Computed values

amorphous In-Ga-Zn oxide (In:Ga:Zn = 2:3:1), Ga atom (bonded to 4 O; 1.68 Å from the defect) at an O vacancy (charge +2; the missing O was bonded to 2 Ga and 1 Zn; nearest metals Ga at 1.7 Å, Ga at 2.3 Å, Zn at 2.5 Å, Ga at 3.4 Å and Zn at 3.7 Å) by HSE06 on r2SCAN geometries (remark: such values missed their lab check; a learned potential made the glass; includes a lasting rearrangement of the glass) -> C_Q(⁷¹Ga) 15.3 MHz
In-Ga-Zn oxide (amorphous, 1:4:1 metal atomic ratio), Ga atom (bonded to 4 O; to 5 O without the defect; 2.33 Å from the defect) at interstitial H (charge -1; as a hydroxyl; nearest metals Ga at 2.3 Å, Ga at 2.5 Å, Ga at 2.5 Å, Ga at 2.9 Å and In at 3.3 Å) by HSE06 on r2SCAN geometries (remark: such values missed their lab check; a learned potential made the glass; metals trap two of the electrons, and in HSE06 such forms are almost never as stable as charge +1; includes a lasting rearrangement of the glass) -> C_Q(⁷¹Ga) -11.7 MHz
a-InGaO (In:Ga = 1:2), Ga atom (bonded to 5 O; 2.89 Å from the defect) at interstitial H (charge +1; as a hydroxyl; nearest metals Ga at 2.5 Å, Ga at 2.6 Å, Ga at 2.8 Å, Ga at 2.9 Å and In at 3.1 Å) by LAK on r2SCAN geometries (remark: such values missed their lab check; a learned potential made the glass; includes a lasting rearrangement of the glass) -> C_Q(⁷¹Ga) 11.2 MHz
amorphous Ga-Zn oxide (Ga:Zn = 5:1), Ga atom (bonded to 5 O; 3.61 Å from the defect) at interstitial H (charge -1; as H on metal; nearest metals Ga at 1.6 Å, Ga at 2.3 Å, Ga at 2.6 Å, Ga at 3.0 Å and Ga at 3.2 Å) by r²SCAN (remark: such values missed their lab check; a learned potential made the glass; usually not the lowest form at this charge) -> C_Q(⁷¹Ga) 14.5 MHz, EFG asymmetry parameter η 0.29
amorphous Ga-Zn oxide (Ga:Zn = 1:1), Ga atom (bonded to 4 O at 1.80 to 1.86 Å), defect-free, quenched sample 6 by r2SCAN with semicore states (remark: such values missed their lab check; a learned potential made the glass) -> C_Q(⁷¹Ga) -11.2 MHz
a-InGaO (In:Ga = 1:5), Ga atom (bonded to 4 O; 3.30 Å from the defect) at interstitial H (charge +1; as a hydroxyl; nearest metals Ga at 2.4 Å, Ga at 2.6 Å, Ga at 2.9 Å, Ga at 2.9 Å and In at 3.1 Å) by LAK on r2SCAN geometries (remark: such values missed their lab check; a learned potential made the glass; includes a lasting rearrangement of the glass) -> C_Q(⁷¹Ga) 33.2 MHz
amorphous Ga-Zn oxide (Ga:Zn = 2:1), Ga atom (bonded to 4 O; 2.66 Å from the defect) at interstitial H (charge +1; as a hydroxyl; nearest metals Ga at 2.3 Å, Ga at 2.5 Å, Ga at 2.5 Å, Ga at 2.7 Å and Zn at 2.8 Å) by HSE06 on r2SCAN geometries (remark: such values missed their lab check; a learned potential made the glass; includes a lasting rearrangement of the glass) -> C_Q(⁷¹Ga) 16.1 MHz
a-InGaO (In:Ga = 1:1), Ga atom (bonded to 4 O; 3.26 Å from the defect) at interstitial H (charge -1; as a hydroxyl; nearest metals Ga at 2.3 Å, Ga at 2.6 Å, In at 2.6 Å, Ga at 2.7 Å and In at 2.7 Å) by r²SCAN (remark: such values missed their lab check; a learned potential made the glass; metals trap two of the electrons, and in HSE06 such forms are almost never as stable as charge +1; includes a lasting rearrangement of the glass) -> C_Q(⁷¹Ga) 18.2 MHz, EFG asymmetry parameter η 0.46
In-Ga-Zn oxide (amorphous, 1:2:1 metal atomic ratio), Ga atom (bonded to 4 O; 3.38 Å from the defect) at interstitial H (charge +1; as a hydroxyl; nearest metals Zn at 2.4 Å, Ga at 2.4 Å, In at 2.6 Å, In at 2.6 Å and In at 2.7 Å) by LAK on r2SCAN geometries (remark: such values missed their lab check; a learned potential made the glass) -> C_Q(⁷¹Ga) 17.0 MHz
In-Ga-Zn oxide (amorphous, 1:3:6 metal atomic ratio), Ga atom (neighbours O at 1.82, 1.83 and 1.88 Å; H at 1.61 Å; nearest metal Zn at 2.91 Å; 1.61 Å from the defect) at an O vacancy holding two H (charge 0; as two H on metals; the missing O was bonded to 1 Ga and 3 Zn; nearest metals Ga at 1.6 Å, Zn at 2.1 Å, Zn at 2.2 Å, Zn at 2.7 Å and Zn at 3.4 Å) by HSE06 on r2SCAN geometries (remark: such values missed their lab check; a learned potential made the glass) -> C_Q(⁷¹Ga) 8.6 MHz, EFG asymmetry parameter η 0.22
amorphous Ga2O3 (a-Ga2O3), Ga atom (bonded to 5 O; 3.15 Å from the defect) at an O vacancy holding one H (charge -1; as H on metal; the missing O was bonded to 3 Ga; nearest metals Ga at 1.9 Å, Ga at 2.0 Å, Ga at 2.2 Å, Ga at 3.0 Å and Ga at 3.2 Å) by HSE06 on r2SCAN geometries (remark: such values missed their lab check; a learned potential made the glass; metals trap two of the electrons) -> C_Q(⁷¹Ga) 16.2 MHz
a-GaZnO (Ga:Zn = 1:2), Ga atom (bonded to 4 O; 3.85 Å from the defect) at an O vacancy holding two H (charge 0; as two H on metals; the missing O was bonded to 1 Ga and 3 Zn; nearest metals Ga at 1.8 Å, Zn at 2.1 Å, Zn at 2.2 Å, Zn at 3.1 Å and Zn at 3.2 Å) by r²SCAN (remark: such values missed their lab check; a learned potential made the glass; includes a lasting rearrangement of the glass) -> C_Q(⁷¹Ga) 9.4 MHz, EFG asymmetry parameter η 0.67